Task: estimate the HISS result for an O₂Si≡Si• centre near the SiO2/Si(110) interface (1.4 Å into the amorphous SiO2 from interface 1, total charge 0, reaction: Si• + NH3 → Si-NH2 + H) (remark: one path at one site in one model; the released atom ends up bonded, not free; an end point may not be fully relaxed; not checked against measurements).
Answer: initial-state energy relative to the isolated neutral dangling bond and gas-phase NH3 0.39 eV

Task: estimate the RPBE result for a C dangling bond back-bonded to three Si atoms near the interface of SiO2 on the polar (0001) and (000-1) faces of 4H-SiC (0.8 Å into the 4H-SiC from interface 2, the C face, (000-1), of 4H-SiC against SiO2, total charge 0, reaction: C• + NH3 → C-NH2 + H) (remark: one path at one site in one model; not checked against measurements).
Answer: initial-state energy relative to the isolated neutral dangling bond and gas-phase NH3 0.06 eV, energy at the top of the minimum-energy path relative to the unreacted neutral dangling bond and isolated NH3 3.36 eV and energy change from the isolated neutral dangling bond and gaseous NH3 to the final state 2.46 eV

Q: What does HSE06 give for a Ga DB backed by three N atoms near the interface of SiO2 with the polar faces of GaN (0.7 Å into the GaN from interface 1, the Ga face, (0001), of GaN against SiO2, total charge 0, reaction: Ga• + NH3 → Ga-NH2 + H) (remark: one path at one site in one model; the dangling bond's spin starts on another atom; the released atom ends up bonded, not free; not checked against measurements)?
A: The initial-state energy relative to the isolated neutral dangling bond and gas-phase NH3 is -0.65 eV, the energy at the top of the minimum-energy path relative to the unreacted neutral dangling bond and isolated NH3 is 0.74 eV and the energy change from the isolated neutral dangling bond and gaseous NH3 to the final state is 0.71 eV.